Calculated properties

HSE06 hybrid DFT run on V_In near the a-Al2O3/bixbyite-In2O3(001) interface, 3.7 Å into the bixbyite In2O3 from interface 1 (remark: one site in one model; shallow levels aren't counted) finished: lowest-energy charge state when the Fermi level lies at the valence band edge of bixbyite In2O3 = 1 e, equilibrium charge state (EF at the CBM of bixbyite-type In2O3) = -3 e